Calculated properties

compound; case; functional; remark; transition-state destabilization relative to the clean surface, both energies referenced to the gas (positive = less stable) [eV]
dissociation of adsorbed H₂O into OH* and H* on Ru(0001) carrying 0.6 p-cymene per nm²; 1.59 nm² cell, cymene: p-cymene; rev-vdW-DF2; "this method missed its lab check on clean surfaces' barriers; the clean surface's cell may differ in width"; -0.12